Computed values

SrNiSi [P2₁3] | SevenNet-0 (machine-learned potential) | aggregate compressional wave velocity VP: 4.601 km s⁻¹ | S-wave velocity of the polycrystalline material: 2.099 km s⁻¹ | elastic Debye temperature θD: 254.6 K
Ca2RuH6 [Fm-3m] | HSE06 | aggregate compressional wave velocity VP: 6.052 km s⁻¹ | S-wave velocity of the polycrystalline material: 3.681 km s⁻¹ | elastic Debye temperature θD: 556.3 K
GdCoPb2Si [Fmm2] | r2SCAN | aggregate compressional wave velocity VP: 3.495 km s⁻¹ | S-wave velocity of the polycrystalline material: 1.797 km s⁻¹ | elastic Debye temperature θD: 213.4 K
Mg2CdHgTe2Se2 [P1] | PBEsol | aggregate compressional wave velocity VP: 3.406 km s⁻¹ | S-wave velocity of the polycrystalline material: 1.602 km s⁻¹ | elastic Debye temperature θD: 172.0 K
Y₄In₃GaAl₈ [I4/mmm] | PBEsol | aggregate compressional wave velocity VP: 5.321 km s⁻¹ | S-wave velocity of the polycrystalline material: 3.225 km s⁻¹ | elastic Debye temperature θD: 391.1 K
Al₃GaBP₅ [Cm] | r2SCAN | aggregate compressional wave velocity VP: 7.974 km s⁻¹ | S-wave velocity of the polycrystalline material: 4.666 km s⁻¹ | elastic Debye temperature θD: 582.5 K
ordered Ta₀.₅Nb₁.₅C [Pmc2₁] | PBEsol | aggregate compressional wave velocity VP: 6.602 km s⁻¹ | S-wave velocity of the polycrystalline material: 3.679 km s⁻¹ | elastic Debye temperature θD: 509.3 K
LiBa₂RuO₆ [Fm-3m] | SevenNet-0 (machine-learned potential) | aggregate compressional wave velocity VP: 4.867 km s⁻¹ | S-wave velocity of the polycrystalline material: 2.595 km s⁻¹ | elastic Debye temperature θD: 361.9 K